First-principles data

tetragonal barium metatitanate, barium-site strontium (SrBa)
functional: hybrid DFT (HSE06)
remark: the perfect host is probably unstable at 0 K; this charge state isn't settled
distance between Sr and its nearest neighbor O in the +2 charge state: 2.50 Å
magnitude of the Sr displacement from its lattice site for defect charge +2: 0.18 Å

hafnon (hafnium(IV) silicate), silicon-site strontium (SrSi)
functional: DD-RSH-CAM
remark: this charge state isn't settled
distance between Sr and its nearest neighbor O in the +1 charge state: 2.23 Å
magnitude of the Sr displacement from its lattice site for defect charge +1: 0.78 Å
distance between Sr and its nearest neighbor O in the 0 charge state: 2.17 Å
magnitude of the Sr displacement from its lattice site for defect charge 0: 0.77 Å
distance between Sr and its nearest neighbor O in the -2 charge state: 2.15 Å
magnitude of the Sr displacement from its lattice site for defect charge -2: 0.69 Å